Simulation summary

Crystal & System & Method & Remark & Result \\
\hline
Cl-doped β-Ga2O3 (C2/m, 5.56% of O sites substituted, 3.2×10²¹ cm⁻³) & periodic array of neutral dopants, site beside 3 Ga (1 of them tetrahedral), at the undoped r2SCAN lattice, no spin-orbit coupling & TASK on r²SCAN geometries & not checked against measurements & doped-to-undoped band velocity ratio at the Fermi surface, corrected for supercell band folding 0.92; Fermi-surface spectral weight of the unfolded band 83 %; Cl character of the band at the Fermi surface 2.4 %; site-projected band weight at the Fermi surface (replaced atom, before doping) 3.0 % \\
Si3Ge in the P-4m2 structure with 4.17% As occupancy of the Si sublattice (1.5×10²¹ cm⁻³) & ordered alloy, periodic array of neutral dopants, site beside 2 Si and 2 Ge, at the undoped r2SCAN lattice, site symmetry mm2, no spin-orbit coupling & LAK on r²SCAN geometries & not checked against measurements; another form is close in energy, and other methods may prefer it & doped-to-undoped band velocity ratio at the Fermi surface, corrected for supercell band folding 0.96; Fermi-surface spectral weight of the unfolded band 89 %; As character of the band at the Fermi surface 7.8 %; site-projected band weight at the Fermi surface (replaced atom, before doping) 3.0 % \\